## Cu2Ga2Al in #164
GAM results
ΔH_f: -0.01 eV/atom

## Cd4SnSiO8 in #216
PET-OMAD-S (machine-learned potential) results
V/N: 12.8 Å³ per atom

## TaMoC2 in #160
DFT (PBEsol) results
bulk modulus K: 347 GPa

## ScLiS2 in R3m
MACE-MPA-0 (machine-learned potential) results
ΔH_f: -1.72 eV/atom

## Mo2Ru2CoIrSi6 in #42
DFT (PBEsol) results
V/N: 15.0 Å³ per atom

## Nb11Cu in Immm
SevenNet-0 (machine-learned potential) results
isotropic shear modulus μ (Hill approximation): 12.72 GPa
isotropic Young's modulus in the Voigt–Reuss–Hill (VRH) scheme: 37.20 GPa
ν (Hill average): 0.463
longitudinal sound velocity v_l (polycrystalline): 4.682 km s⁻¹
shear sound speed (polycrystalline): 1.229 km s⁻¹
Debye temperature from elastic constants: 159.8 K

## BaNiZnF6 in #149
DFT (r2SCAN) results
lowest Γ-point phonon frequency excluding acoustic modes (imaginary reported as negative): 70.47 cm^-1

## CaCu2Al3 in #191
r2SCAN+SOC results
ΔH_f: -0.36 eV/atom